Relaxed structures from a DFT study of P on Sb's site at the Ga core of the 90° Shockley partial in GaSb (F-43m)

They can include metastable forms and reference structures, such as a clean host or a free molecule. Learned potentials proposed many of the starting structures, and made any amorphous part.

The defect in the dipole's cell (Ga288PSb287, charge -2, net moment 2 μB), relaxed in r2SCAN:
576
Lattice="21.2393 -21.3152 0.0118 23.7565 21.3152 -0.032 0 0 17.3492" pbc="T T T"
Sb 22.159 -18.206 0.007
Sb 24.497 -14.658 0.006
Sb 16.973 -14.646 0.016
Ga 19.482 -13.757 0.018
Sb 11.879 -11.101 0.023
Sb 19.443 -11.093 0.014
Ga 21.953 -10.211 0.01
Sb 21.982 -7.551 0.013
Sb 29.419 -7.569 -0.005
Ga 24.49 -6.66 0.008
Ga 31.91 -6.711 0.008
Ga 9.299 -6.604 0.014
Ga 16.981 -6.649 0.006
Sb 31.94 -4.072 -0.002
Sb 17.101 -3.987 0.001
Sb 24.605 -4.001 0.011
Sb 9.206 -3.934 0.009
Ga 4.153 -3.099 0.02
Ga 19.652 -3.111 0.008
Ga 27.114 -3.096 0.001
Sb 20.001 -0.463 0.009
Sb 41.367 -0.465 -0.016
Ga 1.258 0.45 0.049
Ga 22.519 0.449 0
Sb 38.345 3.046 0.007
Sb 22.849 3.099 0.005
Sb 15.49 3.236 -0.008
Ga 33.067 3.89 0.037
Ga 25.38 4.003 0.005
Ga 40.838 4.005 -0.002
Ga 17.974 4.054 -0.001
Sb 33.094 6.591 0.006
Sb 18.061 6.686 0.002
Sb 25.5 6.663 0.002
Ga 28.025 7.544 0.005
Ga 35.625 7.514 -0.005
Ga 20.546 7.567 -0.002
Sb 20.571 10.214 -0.003
Sb 28.063 10.21 -0.001
Ga 15.612 11.047 0.01
Ga 23.06 11.109 -0.007
Ga 30.581 11.098 0.007
Sb 15.585 13.678 0.035
Sb 23.024 13.764 -0.011
Sb 30.556 13.771 -0.006
Ga 18.048 14.596 -0.02
Ga 25.516 14.657 -0.011
Sb 25.416 17.314 -0.016
Ga 20.399 18.188 -0.016
Ga 34.433 -3.275 0.113
Sb 3.793 -0.444 0.107
Ga 8.593 0.44 0.067
Ga 14.933 0.675 0.344
Sb 34.901 -0.695 0.493
Ga 12.642 0.666 1.33
Sb 13.22 -3.854 2
Sb 37.512 -0.606 2.002
Sb 11.869 3.155 2.033
Sb 30.627 -11.091 2.145
Ga 13.169 -6.545 2.095
Ga 15.85 -3.044 2.146
Sb 31.067 -0.48 2.129
Ga 26.253 0.454 2.141
Ga 7.036 4.052 2.1
Ga 14.279 4.149 2.137
Ga 9.42 7.599 2.099
Sb 21.655 17.29 2.149
Ga 24.124 18.196 2.149
Sb 18.403 -18.198 2.182
Ga 20.896 -17.3 2.179
Sb 20.759 -14.647 2.18
Sb 28.197 -14.626 2.154
Ga 15.655 -13.803 2.186
Ga 23.252 -13.761 2.175
Sb 15.65 -11.112 2.176
Sb 23.206 -11.106 2.173
Ga 33.127 -10.274 2.158
Ga 10.62 -10.159 2.192
Ga 18.175 -10.213 2.187
Ga 25.7 -10.22 2.165
Sb 33.112 -7.653 2.161
Sb 25.721 -7.564 2.169
Sb 10.63 -7.457 2.178
Sb 18.209 -7.539 2.193
Ga 35.592 -6.811 2.237
Ga 20.738 -6.662 2.185
Ga 28.21 -6.665 2.163
Sb 5.459 -3.965 2.198
Sb 20.86 -3.999 2.193
Sb 28.306 -4.011 2.167
Ga 38.001 -3.201 2.153
Ga 23.389 -3.101 2.181
Ga 30.806 -3.139 2.177
Ga 7.965 -3.013 2.231
Sb 16.399 -0.428 2.245
Sb 23.703 -0.449 2.183
Ga 18.891 0.445 2.208
Ga 42.528 0.462 2.157
Sb 34.289 2.995 2.247
Sb 4.603 3.1 2.174
Sb 19.133 3.101 2.172
Sb 26.629 3.101 2.167
Ga 36.94 3.844 2.169
Ga 21.634 3.999 2.173
Ga 29.209 3.959 2.172
Sb 29.294 6.638 2.168
Sb 36.885 6.56 2.159
Sb 21.759 6.656 2.168
Sb 14.349 6.759 2.168
Ga 31.842 7.498 2.192
Ga 16.845 7.563 2.172
Ga 24.26 7.559 2.169
Sb 16.854 10.194 2.177
Sb 24.303 10.22 2.165
Sb 31.867 10.197 2.172
Ga 19.329 11.095 2.166
Ga 26.809 11.116 2.166
Sb 19.288 13.741 2.161
Sb 26.787 13.779 2.162
Ga 21.763 14.64 2.158
Ga 29.296 14.685 2.167
Sb 23.791 20.855 2.164
Sb 35.578 -4.192 2.287
Ga 5.095 0.458 2.259
Sb 7.684 -0.349 2.411
Ga 33.56 0.415 2.454
Sb 12.657 -0.378 3.866
Ga 12.074 -2.973 4.227
Ga 38.725 0.433 4.205
Ga 10.667 4.113 4.232
Sb 16.978 -14.657 4.348
Sb 24.486 -14.657 4.349
Ga 19.488 -13.768 4.35
Ga 26.964 -13.771 4.341
Sb 19.452 -11.105 4.347
Sb 26.914 -11.125 4.339
Ga 14.39 -10.161 4.332
Ga 21.961 -10.22 4.344
Ga 29.392 -10.242 4.322
Sb 21.991 -7.561 4.344
Sb 29.384 -7.61 4.332
Sb 14.405 -7.465 4.304
Ga 31.881 -6.818 4.327
Ga 24.498 -6.67 4.341
Sb 31.891 -4.204 4.327
Sb 39.21 -4.052 4.341
Sb 24.614 -4.011 4.34
Ga 27.117 -3.104 4.336
Sb 27.404 -0.453 4.334
Sb 41.29 -0.462 4.288
Ga 29.923 0.403 4.329
Ga 1.251 0.454 4.344
Sb 15.426 3.101 4.282
Sb 22.852 3.103 4.343
Sb 38.336 3.082 4.326
Sb 8.202 3.232 4.332
Ga 17.914 3.981 4.338
Ga 25.386 4.003 4.335
Ga 40.855 3.996 4.317
Sb 18.033 6.635 4.338
Sb 10.657 6.74 4.252
Sb 25.511 6.669 4.333
Ga 20.521 7.534 4.336
Ga 35.626 7.503 4.334
Ga 13.129 7.606 4.335
Ga 28.038 7.56 4.329
Sb 13.121 10.227 4.336
Sb 20.557 10.188 4.331
Sb 28.086 10.235 4.329
Ga 23.045 11.094 4.334
Ga 30.611 11.143 4.332
Sb 23.01 13.75 4.329
Sb 30.62 13.833 4.328
Ga 18.051 14.618 4.335
Ga 25.5 14.643 4.328
Sb 25.388 17.299 4.322
Ga 20.414 18.2 4.317
Sb 22.136 -18.206 4.359
Ga 24.61 -17.305 4.358
Sb 11.877 -11.106 4.355
Ga 16.952 -6.609 4.358
Ga 9.385 -6.496 4.359
Sb 17.037 -3.936 4.368
Sb 9.41 -3.785 4.362
Ga 34.33 -3.297 4.445
Ga 4.117 -3.115 4.355
Ga 19.611 -3.088 4.356
Sb 3.762 -0.456 4.358
Sb 19.96 -0.44 4.436
Ga 15.141 0.428 4.394
Ga 22.506 0.452 4.378
Sb 30.434 3.044 4.364
Ga 33.057 3.878 4.43
Sb 33.091 6.581 4.388
Ga 15.622 11.042 4.353
Sb 15.603 13.665 4.377
Ga 8.793 0.667 4.688
Sb 33.896 -0.707 4.851
Ga 11.07 0.653 5.696
Sb 31.272 -0.62 6.351
Sb 37.705 -0.483 6.441
Sb 11.811 3.142 6.38
Ga 9.432 7.578 6.444
Sb 18.38 -18.207 6.532
Ga 20.881 -17.313 6.539
Sb 20.749 -14.655 6.526
Sb 28.195 -14.618 6.528
Ga 15.702 -13.751 6.514
Ga 23.244 -13.771 6.524
Sb 15.673 -11.077 6.496
Sb 23.197 -11.114 6.519
Sb 30.634 -11.101 6.487
Ga 10.62 -10.166 6.525
Ga 18.194 -10.201 6.511
Ga 25.692 -10.232 6.516
Ga 33.119 -10.242 6.515
Sb 25.708 -7.577 6.515
Sb 33.109 -7.619 6.518
Sb 10.628 -7.466 6.528
Sb 18.227 -7.538 6.507
Ga 20.752 -6.661 6.51
Ga 28.197 -6.689 6.503
Ga 13.165 -6.554 6.495
Sb 5.432 -4 6.514
Sb 20.873 -4.003 6.507
Sb 28.273 -4.045 6.509
Sb 13.211 -3.863 6.484
Ga 30.76 -3.201 6.472
Ga 23.403 -3.106 6.508
Ga 37.961 -3.146 6.496
Ga 7.924 -3.043 6.512
Sb 23.733 -0.456 6.523
Ga 26.243 0.467 6.51
Ga 42.517 0.452 6.467
Sb 4.602 3.113 6.521
Sb 19.103 3.09 6.52
Sb 26.615 3.113 6.51
Ga 14.294 4.009 6.468
Ga 21.62 3.984 6.51
Ga 29.175 3.996 6.503
Ga 37.037 3.975 6.52
Sb 21.751 6.647 6.505
Sb 36.949 6.648 6.501
Sb 14.327 6.657 6.484
Sb 29.279 6.664 6.506
Ga 16.815 7.526 6.506
Ga 24.257 7.544 6.502
Ga 31.82 7.537 6.526
Sb 16.844 10.165 6.518
Sb 24.298 10.205 6.5
Sb 31.858 10.222 6.509
Ga 19.323 11.071 6.499
Ga 26.805 11.096 6.499
Sb 19.293 13.718 6.493
Sb 26.775 13.759 6.494
Ga 21.762 14.645 6.497
Ga 29.28 14.655 6.491
Sb 21.661 17.301 6.491
Ga 24.132 18.207 6.495
Sb 23.824 20.871 6.495
Ga 35.599 -6.793 6.55
Sb 35.567 -4.17 6.585
Ga 15.802 -3.005 6.562
Sb 7.339 -0.427 6.61
Ga 18.651 0.449 6.596
Ga 4.861 0.452 6.564
Sb 34.515 3.043 6.589
Ga 7.047 4.064 6.558
Sb 16.047 -0.344 6.749
Ga 35.229 0.455 6.788
Sb 11.065 -0.413 8.203
Ga 30.065 0.426 8.55
Sb 14.441 -7.517 8.643
Sb 39.199 -4.081 8.648
Ga 11.709 -3.003 8.555
Sb 27.489 -0.455 8.638
Ga 38.859 0.399 8.635
Sb 30.458 3.074 8.647
Ga 10.68 4.085 8.57
Sb 10.645 6.714 8.614
Ga 13.127 7.561 8.648
Sb 22.161 -18.205 8.715
Ga 24.647 -17.308 8.723
Sb 24.497 -14.656 8.695
Sb 16.973 -14.646 8.69
Ga 19.482 -13.757 8.694
Ga 26.973 -13.759 8.705
Sb 11.879 -11.101 8.696
Sb 19.443 -11.093 8.688
Sb 26.929 -11.109 8.691
Ga 14.403 -10.197 8.671
Ga 21.953 -10.211 8.686
Ga 29.408 -10.209 8.654
Sb 21.982 -7.551 8.687
Sb 29.419 -7.569 8.67
Ga 24.49 -6.66 8.681
Ga 31.91 -6.711 8.685
Ga 9.298 -6.607 8.699
Ga 16.98 -6.647 8.679
Sb 31.941 -4.072 8.674
Sb 17.099 -3.985 8.674
Sb 24.606 -4.001 8.684
Sb 9.207 -3.938 8.708
Ga 4.154 -3.1 8.7
Ga 19.651 -3.11 8.682
Ga 27.115 -3.097 8.675
Sb 19.995 -0.462 8.686
Sb 41.368 -0.466 8.656
Ga 22.515 0.449 8.675
Ga 1.257 0.45 8.73
Sb 38.346 3.047 8.68
Sb 8.266 3.111 8.729
Sb 22.848 3.099 8.679
Sb 15.479 3.24 8.696
Ga 33.068 3.891 8.709
Ga 25.379 4.002 8.679
Ga 40.838 4.006 8.671
Ga 17.966 4.055 8.688
Sb 33.095 6.591 8.68
Sb 18.059 6.686 8.679
Sb 25.499 6.662 8.676
Ga 28.025 7.543 8.68
Ga 35.626 7.514 8.668
Ga 20.544 7.567 8.674
Sb 13.123 10.188 8.654
Sb 20.57 10.214 8.673
Sb 28.062 10.209 8.674
Ga 15.611 11.044 8.684
Ga 23.059 11.109 8.669
Ga 30.581 11.096 8.683
Sb 15.585 13.676 8.71
Sb 23.023 13.763 8.665
Sb 30.555 13.769 8.67
Ga 18.048 14.594 8.654
Ga 25.515 14.657 8.665
Sb 25.416 17.313 8.662
Ga 20.4 18.187 8.658
Ga 34.434 -3.275 8.787
Sb 3.791 -0.445 8.787
Ga 8.597 0.436 8.752
Ga 14.921 0.679 9.027
Sb 34.904 -0.695 9.168
Ga 12.631 0.671 10.023
Sb 13.224 -3.857 10.682
Sb 37.515 -0.609 10.672
Sb 11.814 3.147 10.738
Sb 15.65 -11.112 10.849
Sb 30.626 -11.089 10.819
Ga 33.126 -10.278 10.833
Ga 25.693 -10.205 10.849
Sb 33.112 -7.655 10.836
Sb 25.717 -7.553 10.847
Ga 28.21 -6.663 10.837
Ga 13.171 -6.547 10.773
Sb 28.307 -4.009 10.841
Ga 38.001 -3.204 10.826
Ga 15.852 -3.046 10.822
Sb 31.07 -0.48 10.804
Ga 26.257 0.454 10.815
Ga 42.522 0.46 10.832
Sb 26.632 3.101 10.84
Ga 36.937 3.844 10.841
Ga 21.637 3.999 10.849
Ga 29.211 3.958 10.846
Ga 14.236 4.141 10.837
Sb 29.294 6.637 10.842
Sb 36.883 6.559 10.832
Sb 21.76 6.656 10.843
Sb 14.341 6.75 10.844
Ga 9.412 7.604 10.774
Ga 16.838 7.557 10.849
Ga 24.262 7.561 10.844
Sb 24.305 10.222 10.84
Sb 31.868 10.196 10.848
Ga 19.324 11.091 10.842
Ga 26.812 11.12 10.84
Sb 19.285 13.737 10.836
Sb 26.793 13.785 10.837
Ga 21.76 14.637 10.834
Ga 29.302 14.695 10.842
Sb 21.652 17.287 10.824
Ga 24.12 18.192 10.825
Sb 23.785 20.851 10.84
Sb 18.389 -18.201 10.861
Ga 20.877 -17.3 10.864
Sb 28.215 -14.673 10.865
Sb 20.755 -14.645 10.859
Ga 15.654 -13.803 10.859
Ga 23.247 -13.759 10.858
Sb 23.203 -11.103 10.851
Ga 10.622 -10.164 10.867
Ga 18.173 -10.212 10.86
Sb 10.633 -7.464 10.856
Sb 18.209 -7.538 10.865
Ga 35.591 -6.814 10.911
Ga 20.737 -6.661 10.858
Sb 5.469 -3.951 10.878
Sb 20.86 -3.998 10.866
Ga 23.389 -3.099 10.853
Ga 30.807 -3.138 10.852
Ga 7.974 -2.981 10.933
Sb 16.387 -0.428 10.927
Sb 23.705 -0.448 10.855
Ga 18.883 0.443 10.885
Ga 5.088 0.46 10.939
Sb 34.287 2.996 10.92
Sb 4.662 3.108 10.895
Sb 19.137 3.099 10.85
Ga 31.843 7.497 10.867
Sb 16.849 10.188 10.853
Sb 35.578 -4.195 10.962
Ga 7.146 3.984 11.004
Sb 7.683 -0.302 11.108
Ga 33.563 0.416 11.128
Sb 12.633 -0.371 12.554
Ga 12.077 -2.97 12.907
Ga 38.718 0.432 12.881
Ga 10.491 4.067 12.919
Sb 10.621 6.708 12.923
Sb 22.126 -18.209 13.034
Ga 24.598 -17.311 13.034
Sb 16.972 -14.657 13.023
Sb 24.49 -14.659 13.023
Ga 19.481 -13.765 13.024
Ga 26.969 -13.763 13.013
Sb 11.879 -11.111 13.03
Sb 19.448 -11.103 13.021
Sb 26.91 -11.119 13.013
Ga 14.391 -10.164 13.007
Ga 21.956 -10.217 13.019
Ga 29.389 -10.238 12.995
Sb 21.989 -7.558 13.019
Sb 29.384 -7.607 13.006
Sb 14.408 -7.468 12.981
Ga 31.881 -6.817 13.001
Ga 24.493 -6.659 13.016
Ga 16.954 -6.611 13.032
Ga 9.388 -6.502 13.034
Sb 31.892 -4.202 13.002
Sb 39.205 -4.058 13.017
Sb 24.612 -4.003 13.014
Sb 17.04 -3.939 13.042
Sb 9.421 -3.79 13.039
Ga 4.111 -3.115 13.03
Ga 19.614 -3.09 13.03
Ga 27.118 -3.102 13.011
Sb 3.753 -0.46 13.032
Sb 27.407 -0.452 13.008
Sb 41.283 -0.466 12.962
Ga 29.927 0.403 13.006
Ga 1.244 0.452 13.018
Sb 30.435 3.044 13.039
Sb 15.423 3.099 12.96
Sb 22.859 3.102 13.015
Sb 38.324 3.08 13.001
P 8.244 3.254 13.019
Ga 17.913 3.98 13.013
Ga 25.392 4.003 13.009
Ga 40.839 3.996 12.991
Sb 18.033 6.634 13.013
Sb 25.514 6.669 13.007
Ga 20.521 7.533 13.01
Ga 35.627 7.5 13.009
Ga 13.104 7.573 13.008
Ga 28.04 7.561 13.004
Sb 13.104 10.201 13.01
Sb 20.557 10.187 13.005
Sb 28.088 10.236 13.003
Ga 15.607 11.026 13.027
Ga 23.045 11.093 13.008
Ga 30.612 11.144 13.007
Sb 23.01 13.748 13.004
Sb 30.621 13.835 13.003
Ga 18.044 14.61 13.01
Ga 25.5 14.642 13.002
Sb 25.385 17.296 12.997
Ga 20.409 18.196 12.991
Ga 34.332 -3.297 13.118
Sb 19.963 -0.442 13.108
Ga 15.124 0.428 13.077
Ga 22.509 0.451 13.05
Ga 33.057 3.878 13.105
Sb 33.091 6.58 13.063
Sb 15.595 13.654 13.051
Ga 8.758 0.892 13.34
Sb 33.901 -0.708 13.522
Ga 11.04 0.713 14.353
Sb 31.277 -0.616 15.029
Sb 11.783 3.184 15.038
Ga 7.149 4.003 15.018
Ga 30.761 -3.197 15.147
Sb 37.704 -0.484 15.119
Ga 42.511 0.45 15.14
Ga 14.28 4.025 15.127
Ga 9.426 7.587 15.111
Sb 18.364 -18.21 15.201
Ga 20.859 -17.313 15.202
Sb 20.744 -14.655 15.197
Sb 28.212 -14.661 15.165
Ga 15.7 -13.752 15.189
Ga 23.239 -13.769 15.19
Sb 15.672 -11.078 15.172
Sb 23.194 -11.111 15.191
Sb 30.632 -11.096 15.16
Ga 10.622 -10.171 15.199
Ga 18.193 -10.201 15.187
Ga 25.684 -10.217 15.181
Ga 33.118 -10.243 15.188
Sb 25.704 -7.566 15.187
Sb 33.108 -7.62 15.192
Sb 10.632 -7.472 15.201
Sb 18.227 -7.538 15.182
Ga 35.598 -6.794 15.224
Ga 20.752 -6.661 15.186
Ga 28.197 -6.686 15.177
Ga 13.167 -6.555 15.171
Sb 5.442 -3.983 15.184
Sb 20.874 -4.003 15.183
Sb 28.274 -4.043 15.184
Sb 13.215 -3.863 15.159
Ga 23.403 -3.104 15.184
Ga 37.959 -3.147 15.171
Ga 7.931 -3.002 15.163
Ga 15.807 -3.009 15.236
Sb 23.735 -0.455 15.197
Sb 7.352 -0.373 15.24
Ga 4.858 0.452 15.231
Ga 26.245 0.467 15.184
Sb 4.657 3.114 15.152
Sb 19.115 3.088 15.187
Sb 26.617 3.114 15.185
Ga 21.629 3.985 15.181
Ga 29.177 3.996 15.178
Ga 37.033 3.974 15.198
Sb 21.755 6.648 15.179
Sb 36.947 6.647 15.178
Sb 14.329 6.667 15.159
Sb 29.28 6.664 15.181
Ga 16.818 7.53 15.179
Ga 24.261 7.547 15.176
Ga 31.82 7.536 15.201
Sb 16.843 10.168 15.192
Sb 24.302 10.209 15.174
Sb 31.859 10.221 15.184
Ga 19.323 11.072 15.173
Ga 26.809 11.102 15.173
Sb 19.292 13.718 15.168
Sb 26.781 13.766 15.168
Ga 21.761 14.645 15.171
Ga 29.287 14.668 15.166
Sb 21.657 17.3 15.166
Ga 24.128 18.205 15.168
Sb 23.818 20.867 15.168
Sb 35.566 -4.17 15.26
Ga 18.657 0.447 15.268
Sb 34.512 3.042 15.266
Sb 16.054 -0.348 15.419
Ga 35.227 0.454 15.463
Sb 11.058 -0.396 16.852
Ga 11.707 -2.989 17.219
Ga 30.062 0.426 17.224
Ga 10.681 4.098 17.249
Ga 24.644 -17.31 17.34
Ga 26.972 -13.759 17.332
Sb 26.929 -11.109 17.339
Ga 14.403 -10.198 17.346
Ga 29.408 -10.209 17.328
Sb 14.442 -7.519 17.318
Sb 39.199 -4.079 17.324
Sb 27.486 -0.455 17.314
Ga 38.858 0.398 17.314
Sb 8.268 3.112 17.28
Sb 30.457 3.074 17.324
Sb 10.645 6.724 17.282
Ga 13.128 7.567 17.325
Sb 13.123 10.192 17.328
